First-principles data

| crystal | space group | system | method | remark | E_form (E_F at midgap) [eV] | defect charge state q (E_F at midgap) [e] |
|---|---|---|---|---|---|---|
| ordered In0.5Al0.5P | P-4m2, tetragonal | point defect Ti_Al, μ_i = μ_i(pure element) for every species | r2SCAN with HSE06 band edges | not checked against measurements | 0.60 | 0.00 |
| CdI2-type hafnium(IV) sulfide | - | point defect Au_Hf, μ_i = μ_i(pure element) for every species | r2SCAN+rVV10 with HSE06 band edges | not checked against measurements | 6.74 | -1 |
| rhombohedral YOF | R-3m | Er on Y's site, with the pure elements as reservoirs | r2SCAN with HSE06 band edges | the guest's 4f shell is frozen; not checked against measurements | 0.15 | 0.00 |
| InAl3As4 | P-43m | Bi on As's site, an ordered alloy, with the pure elements as reservoirs | rev-vdW-DF2 with HSE06 band edges | not checked against measurements | 1.48 | 0.00 |